Simulation summary

Calculations on a (11-20)-oriented surface of trigonal CoAgAl in P3m1 (t_film = 7.0 Å) with GGA-PBEsol yield a WF of 4.12 eV.

Calculations on a (100)-oriented surface of tetragonal TiWO4 in I-4m2 (t_film = 5.8 Å) with r2SCAN+SOC yield a WF of 4.49 eV.

Calculations on a (0001)-oriented surface of hexagonal Mn3Sn in P6_3/mmc (t_film = 6.4 Å) with r²SCAN (remark: doubtful) yield a WF of 4.33 eV.

With GGA-PBEsol, we obtain for the (110) surface of γ-TiCu in P4/nmm (8.8 Å film) a WF of 3.99 eV.

With PW91, we obtain for the (100) surface of TaAs2 in C2/m (8.1 Å film) a WF of 4.64 eV.

With GGA-PBE, we obtain for a (100)-oriented surface of orthorhombic PtNiSi2 in Pmn2_1 (t_film = 5.3 Å) a WF of 4.68 eV.

Calculations on the (010) surface of NaLaAg2Zn2 in Cm (9.3 Å film) with GGA-PBE yield a WF of 2.98 eV.

With GGA-PBE, we obtain for a (100)-oriented surface of FeB-type TiSi in Pnma (t_film = 12.9 Å) a WF of 2.91 eV.

Measurements on InSb (zincblende, F-43m) find a work function of 4.8 eV (300 K). With DFT-LDA, we obtain for the (100) surface of beta-tin-type InSb in I-4m2 (8.7 Å film) a WF of 4.56 eV.

Calculations on a (110)-oriented surface of tetragonal HfNbC2 in P4/mmm (t_film = 9.1 Å) with GGA-PBEsol (remark: doubtful) yield a WF of 3.64 eV.

With GGA-PBE, we obtain for neutral tellurium on the antimony site in a sheet of Sb2Te3 (supercell of 35 atoms) a WF of 4.19 eV.

Calculations on a (001)-oriented surface of cubic YP in Fm-3m (t_film = 16.8 Å) with GGA-PBEsol yield a WF of 4.19 eV.

Calculations on a (010)-oriented surface of orthorhombic TaW3Mo in Fmm2 (t_film = 6.7 Å) with GGA-PBEsol yield a WF of 4.88 eV.

Calculations on a (001)-oriented surface of cubic PdSbTe in P2_13 (t_film = 13.3 Å) with r²SCAN yield a WF of 4.70 eV.

Calculations on a (111)-oriented surface of cubic LuH2 (t_film = 14.5 Å) with GGA-PBE yield a WF of 2.98 eV.

With DFT-LDA, we obtain for a (110)-oriented surface of tetragonal NiCuAl2 in P4/mmm (t_film = 4.1 Å) a WF of 4.85 eV.

Calculations on a (110)-oriented surface of cubic VCo2Si in Fm-3m (t_film = 6.0 Å) with GGA-PBE yield a WF of 4.59 eV.

With rev-vdW-DF2, we obtain for an atomically thin sheet of 3R-NbS2 (4-layer) a WF of 6.25 eV.

Calculations on a (110)-oriented surface of tetragonal Sr2SnBiP2 in P4mm (t_film = 9.4 Å) with GGA-PBE yield a WF of 3.64 eV.

With GGA-PBEsol, we obtain for a (110)-oriented surface of cubic NbO in Pm-3m (t_film = 13.8 Å) a WF of 3.39 eV.

With GGA-PBEsol, we obtain for a substitutional titanium impurity at the antimony site in a sheet of BiSbTe3 (1 out of 4) (remark: doubtful) a WF of 4.19 eV.

With WC, we obtain for the (100) surface of AuCuSn8 in C222 (6.4 Å film) a WF of 4.03 eV.

With GGA-PBEsol, we obtain for a (110)-oriented surface of orthorhombic PtPdAuIn in Pmm2 (t_film = 4.8 Å) a WF of 4.93 eV.

Calculations on a (100)-oriented surface of monoclinic VReSi4 in C2/m (t_film = 11.6 Å) with GGA-PBEsol yield a WF of 4.52 eV.

With GGA-PBE, we obtain for a (110)-oriented surface of tetragonal MgHf2N3I in P4/mmm (t_film = 11.2 Å) a WF of 4.79 eV.

With GGA-PBEsol, we obtain for a (111)-oriented surface of L12 NbRu3 (t_film = 6.7 Å) a WF of 4.82 eV.

With GGA-PBE, we obtain for a (001)-oriented surface of orthorhombic TiSe in Pnma (t_film = 6.2 Å) a WF of 3.88 eV.

With PW91, we obtain for a (100)-oriented surface of monoclinic Na4PdPtAs4 in C2/m (t_film = 20.4 Å) a WF of 2.15 eV.

With PW91, we obtain for a (11-20)-oriented surface of 3R-CuRhO2 (t_film = 7.7 Å) a WF of 4.44 eV.

With r²SCAN, we obtain for a (111)-oriented surface of cubic Ti3Ag in Pm-3m (t_film = 7.0 Å) a WF of 4.27 eV.

With GGA-PBEsol, we obtain for a (0001)-oriented film of Ni (approximately 10 Å thick, with Co on the outermost Ni sites) a WF of 5.25 eV.

With GGA-PBEsol, we obtain for a neutral sulfur vacancy in a sheet of TaS2 (supercell of 36 atoms) (remark: doubtful) a WF of 5.15 eV.